formula & symmetry & case & theory & remark & result \\
\hline
orthorhombic Zr2CuSi4 & No. 63 & geometry optimized at the r²SCAN level, axis convention c < a < b & HSE06 + Boltzmann transport with a constant mean free path & the same calculation in r2SCAN missed its lab check; a component's sign depends on the scattering that is assumed; so anisotropic that a polycrystal's value can lie far from the mean & ordinary weak-field Hall coefficient at 295 K (negative if electron-like) (field along a) 8.48 ×10⁻¹⁰ m³/C; ordinary weak-field Hall coefficient at 295 K (negative if electron-like) (field along b) 0.994 ×10⁻¹⁰ m³/C; ordinary weak-field Hall coefficient at 295 K (negative if electron-like) (field along c) 11.0 ×10⁻¹⁰ m³/C; ordinary weak-field Hall coefficient at 295 K (negative if electron-like) (averaged over directions) 6.82 ×10⁻¹⁰ m³/C \\
spinel CuRh2S4 & No. 227 & r2SCAN-optimized geometry & r²SCAN + Boltzmann transport with a constant mean free path & this method missed its lab check; the mean Hall coefficient's sign depends on the scattering that is assumed; the bands' parts of the mean Hall coefficient nearly cancel, so unequal scattering could change even its sign & ordinary weak-field Hall coefficient at 295 K (negative if electron-like) 0.815 ×10⁻¹⁰ m³/C \\
cubic yttrium sesquicarbide (Y2C3) & No. 220 & r2SCAN-optimized geometry & PBEsol + Boltzmann transport with a constant mean free path & the same calculation in r2SCAN missed its lab check & ordinary weak-field Hall coefficient at 295 K (negative if electron-like) 11.8 ×10⁻¹⁰ m³/C \\
orthorhombic PdSn & - & r2SCAN-optimized geometry with lattice parameters b < a < c & PBEsol + Boltzmann transport with a constant relaxation time & the same calculation in r2SCAN missed its lab check on Hall coefficients for a constant mean free path; a component's sign depends on the scattering that is assumed & ordinary weak-field Hall coefficient at 295 K (negative if electron-like) (field along a) -0.052 ×10⁻¹⁰ m³/C; ordinary weak-field Hall coefficient at 295 K (negative if electron-like) (field along b) -3.51 ×10⁻¹⁰ m³/C; ordinary weak-field Hall coefficient at 295 K (negative if electron-like) (field along c) 0.050 ×10⁻¹⁰ m³/C; ordinary weak-field Hall coefficient at 295 K (negative if electron-like) (averaged over directions) -1.17 ×10⁻¹⁰ m³/C \\
orthorhombic ruthenium diboride (RuB2) & No. 59 & structure optimized with r2SCAN, axes chosen so that b > c > a & HSE06 + Boltzmann transport with a constant mean free path & the same calculation in r2SCAN missed its lab check; a component's sign depends on the scattering that is assumed & ordinary weak-field Hall coefficient at 295 K (negative if electron-like) (field along a) -3.69 ×10⁻¹⁰ m³/C; ordinary weak-field Hall coefficient at 295 K (negative if electron-like) (field along b) 1.32 ×10⁻¹⁰ m³/C; ordinary weak-field Hall coefficient at 295 K (negative if electron-like) (field along c) 6.99 ×10⁻¹⁰ m³/C; ordinary weak-field Hall coefficient at 295 K (negative if electron-like) (averaged over directions) 1.54 ×10⁻¹⁰ m³/C \\
HfOs2 Laves phase & - & r2SCAN-optimized geometry & PBEsol + Boltzmann transport with a constant mean free path & the same calculation in r2SCAN missed its lab check & ordinary weak-field Hall coefficient at 295 K (negative if electron-like) (field along a) 0.495 ×10⁻¹⁰ m³/C; ordinary weak-field Hall coefficient at 295 K (negative if electron-like) (field along c) -2.80 ×10⁻¹⁰ m³/C; ordinary weak-field Hall coefficient at 295 K (negative if electron-like) (averaged over directions) -0.602 ×10⁻¹⁰ m³/C \\
orthorhombic YNiGe3 & No. 65 & structure optimized with r2SCAN, axes chosen so that b > c > a & HSE06 + Boltzmann transport with a constant relaxation time & the same calculation in r2SCAN missed its lab check on Hall coefficients for a constant mean free path; a component's sign depends on the scattering that is assumed; so anisotropic that a polycrystal's value can lie far from the mean & ordinary weak-field Hall coefficient at 295 K (negative if electron-like) (field along a) 2.07 ×10⁻¹⁰ m³/C; ordinary weak-field Hall coefficient at 295 K (negative if electron-like) (field along b) 2.54 ×10⁻¹⁰ m³/C; ordinary weak-field Hall coefficient at 295 K (negative if electron-like) (field along c) 0.388 ×10⁻¹⁰ m³/C; ordinary weak-field Hall coefficient at 295 K (negative if electron-like) (averaged over directions) 1.67 ×10⁻¹⁰ m³/C \\
V3Ga2N & P4132 & r2SCAN structure & r²SCAN with spin–orbit coupling + Boltzmann transport with a constant relaxation time & the same calculation in r2SCAN missed its lab check on Hall coefficients for a constant mean free path; a lower, magnetic state may exist; the mean Hall coefficient's sign depends on the scattering that is assumed & ordinary weak-field Hall coefficient at 295 K (negative if electron-like) -9.94 ×10⁻¹⁰ m³/C \\
B2 LuPd & - & r2SCAN-optimized geometry & r²SCAN with spin–orbit coupling + Boltzmann transport with a constant mean free path & the same calculation in r2SCAN missed its lab check & ordinary weak-field Hall coefficient at 295 K (negative if electron-like) -0.654 ×10⁻¹⁰ m³/C \\
L12 ZrPt3 & No. 221 & r2SCAN-optimized geometry & r²SCAN + Boltzmann transport with a constant mean free path & this method missed its lab check; the mean Hall coefficient's sign depends on the scattering that is assumed & ordinary weak-field Hall coefficient at 295 K (negative if electron-like) -31.3 ×10⁻¹⁰ m³/C \\
cubic ReO3 & Pm-3m & r2SCAN structure & PBEsol + Boltzmann transport with a constant relaxation time & the same calculation in r2SCAN missed its lab check on Hall coefficients for a constant mean free path & ordinary weak-field Hall coefficient at 295 K (negative if electron-like) -2.48 ×10⁻¹⁰ m³/C \\
LaRhAs & I41md & r2SCAN structure & PBEsol + Boltzmann transport with a constant relaxation time & the same calculation in r2SCAN missed its lab check on Hall coefficients for a constant mean free path; a component's sign depends on the scattering that is assumed & ordinary weak-field Hall coefficient at 295 K (negative if electron-like) (field along a) 3.49 ×10⁻¹⁰ m³/C; ordinary weak-field Hall coefficient at 295 K (negative if electron-like) (field along c) -1.03 ×10⁻¹⁰ m³/C; ordinary weak-field Hall coefficient at 295 K (negative if electron-like) (averaged over directions) 1.98 ×10⁻¹⁰ m³/C \\
tetragonal NiPdGe & No. 129 & r2SCAN-optimized geometry & r²SCAN with spin–orbit coupling + Boltzmann transport with a constant relaxation time & the same calculation in r2SCAN missed its lab check on Hall coefficients for a constant mean free path; the mean Hall coefficient's sign depends on the scattering that is assumed & ordinary weak-field Hall coefficient at 295 K (negative if electron-like) (field along a) 0.048 ×10⁻¹⁰ m³/C; ordinary weak-field Hall coefficient at 295 K (negative if electron-like) (field along c) 0.770 ×10⁻¹⁰ m³/C; ordinary weak-field Hall coefficient at 295 K (negative if electron-like) (averaged over directions) 0.289 ×10⁻¹⁰ m³/C \\
Pd2Zn & Pnma & r2SCAN structure, axes b < a < c & PBEsol + Boltzmann transport with a constant mean free path & the same calculation in r2SCAN missed its lab check & ordinary weak-field Hall coefficient at 295 K (negative if electron-like) (field along a) -4.37 ×10⁻¹⁰ m³/C; ordinary weak-field Hall coefficient at 295 K (negative if electron-like) (field along b) -2.04 ×10⁻¹⁰ m³/C; ordinary weak-field Hall coefficient at 295 K (negative if electron-like) (field along c) 1.71 ×10⁻¹⁰ m³/C; ordinary weak-field Hall coefficient at 295 K (negative if electron-like) (averaged over directions) -1.57 ×10⁻¹⁰ m³/C \\
Ti2CdC MAX phase & - & r2SCAN-optimized geometry & r²SCAN with spin–orbit coupling + Boltzmann transport with a constant mean free path & the same calculation in r2SCAN missed its lab check; a component's sign depends on the scattering that is assumed; so anisotropic that a polycrystal's value can lie far from the mean & ordinary weak-field Hall coefficient at 295 K (negative if electron-like) (field along a) 6.27 ×10⁻¹⁰ m³/C; ordinary weak-field Hall coefficient at 295 K (negative if electron-like) (field along c) 0.843 ×10⁻¹⁰ m³/C; ordinary weak-field Hall coefficient at 295 K (negative if electron-like) (averaged over directions) 4.46 ×10⁻¹⁰ m³/C \\
D024 TiPt3 & P63/mmc & r2SCAN structure & PBEsol + Boltzmann transport with a constant relaxation time & the same calculation in r2SCAN missed its lab check on Hall coefficients for a constant mean free path & ordinary weak-field Hall coefficient at 295 K (negative if electron-like) (field along a) 78.5 ×10⁻¹⁰ m³/C; ordinary weak-field Hall coefficient at 295 K (negative if electron-like) (field along c) 149 ×10⁻¹⁰ m³/C; ordinary weak-field Hall coefficient at 295 K (negative if electron-like) (averaged over directions) 102 ×10⁻¹⁰ m³/C \\
eta-TiNi3 & - & r2SCAN-optimized geometry & r²SCAN + Boltzmann transport with a constant relaxation time & this method missed its lab check on Hall coefficients for a constant mean free path; a component's sign depends on the scattering that is assumed & ordinary weak-field Hall coefficient at 295 K (negative if electron-like) (field along a) 21.9 ×10⁻¹⁰ m³/C; ordinary weak-field Hall coefficient at 295 K (negative if electron-like) (field along c) 59.7 ×10⁻¹⁰ m³/C; ordinary weak-field Hall coefficient at 295 K (negative if electron-like) (averaged over directions) 34.5 ×10⁻¹⁰ m³/C \\
orthorhombic Y5Ge4 & No. 64 & relaxed using the r2SCAN functional, b the shortest axis and a the longest & PBEsol + Boltzmann transport with a constant mean free path & the same calculation in r2SCAN missed its lab check; so anisotropic that a polycrystal's value can lie far from the mean & ordinary weak-field Hall coefficient at 295 K (negative if electron-like) (field along a) 12.6 ×10⁻¹⁰ m³/C; ordinary weak-field Hall coefficient at 295 K (negative if electron-like) (field along b) 13.5 ×10⁻¹⁰ m³/C; ordinary weak-field Hall coefficient at 295 K (negative if electron-like) (field along c) 9.21 ×10⁻¹⁰ m³/C; ordinary weak-field Hall coefficient at 295 K (negative if electron-like) (averaged over directions) 11.8 ×10⁻¹⁰ m³/C \\
orthorhombic YPtGe & No. 62 & r2SCAN-optimized geometry with lattice parameters b < a < c & LAK + Boltzmann transport with a constant mean free path & the same calculation in r2SCAN missed its lab check; a component's sign depends on the scattering that is assumed; so anisotropic that a polycrystal's value can lie far from the mean & ordinary weak-field Hall coefficient at 295 K (negative if electron-like) (field along a) 4.02 ×10⁻¹⁰ m³/C; ordinary weak-field Hall coefficient at 295 K (negative if electron-like) (field along b) 0.201 ×10⁻¹⁰ m³/C; ordinary weak-field Hall coefficient at 295 K (negative if electron-like) (field along c) 2.79 ×10⁻¹⁰ m³/C; ordinary weak-field Hall coefficient at 295 K (negative if electron-like) (averaged over directions) 2.34 ×10⁻¹⁰ m³/C \\
CsCl-type HfOs & - & r2SCAN-optimized geometry & LAK + Boltzmann transport with a constant mean free path & the same calculation in r2SCAN missed its lab check & ordinary weak-field Hall coefficient at 295 K (negative if electron-like) 8.18 ×10⁻¹⁰ m³/C \\
Zr5Al3C & P63/mcm & r2SCAN structure & PBEsol + Boltzmann transport with a constant relaxation time & the same calculation in r2SCAN missed its lab check on Hall coefficients for a constant mean free path; so anisotropic that a polycrystal's value can lie far from the mean & ordinary weak-field Hall coefficient at 295 K (negative if electron-like) (field along a) -3.46 ×10⁻¹⁰ m³/C; ordinary weak-field Hall coefficient at 295 K (negative if electron-like) (field along c) 8.54 ×10⁻¹⁰ m³/C; ordinary weak-field Hall coefficient at 295 K (negative if electron-like) (averaged over directions) 0.542 ×10⁻¹⁰ m³/C \\
ZrRhGa & P-62m & r2SCAN structure & HSE06 + Boltzmann transport with a constant relaxation time & the same calculation in r2SCAN missed its lab check on Hall coefficients for a constant mean free path; so anisotropic that a polycrystal's value can lie far from the mean & ordinary weak-field Hall coefficient at 295 K (negative if electron-like) (field along a) -1.60 ×10⁻¹⁰ m³/C; ordinary weak-field Hall coefficient at 295 K (negative if electron-like) (field along c) 6.65 ×10⁻¹⁰ m³/C; ordinary weak-field Hall coefficient at 295 K (negative if electron-like) (averaged over directions) 1.15 ×10⁻¹⁰ m³/C \\
L11 PtCu & - & r2SCAN-optimized geometry & HSE06 + Boltzmann transport with a constant relaxation time & the same calculation in r2SCAN missed its lab check on Hall coefficients for a constant mean free path; the mean Hall coefficient's sign depends on the scattering that is assumed; so anisotropic that a polycrystal's value can lie far from the mean & ordinary weak-field Hall coefficient at 295 K (negative if electron-like) (field along a) 0.082 ×10⁻¹⁰ m³/C; ordinary weak-field Hall coefficient at 295 K (negative if electron-like) (field along c) 1.42 ×10⁻¹⁰ m³/C; ordinary weak-field Hall coefficient at 295 K (negative if electron-like) (averaged over directions) 0.528 ×10⁻¹⁰ m³/C \\
cubic ScRh3C & No. 221 & r2SCAN-optimized geometry & r²SCAN with spin–orbit coupling + Boltzmann transport with a constant mean free path & the same calculation in r2SCAN missed its lab check; its Fermi surface is small, so slight doping could change this greatly & ordinary weak-field Hall coefficient at 295 K (negative if electron-like) 14.6 ×10⁻¹⁰ m³/C \\